Computed values

| compound | system | method | remark | passivation reaction energy (negative if exothermic) exchanging atoms with orthorhombic S8 and N2 molecules (Fermi level at mid-gap of GaN) [eV] |
|---|---|---|---|---|
| S_N substitutional at an N dangling-bond site with two Si and one Ga neighbour, near a Si3N4/polar-face GaN interface | 1.4 Å into amorphous Si3N4 from interface 1 (Ga face, (0001), of GaN) | HSE06 hybrid DFT | one site in one model; not checked against measurements | -1.07 |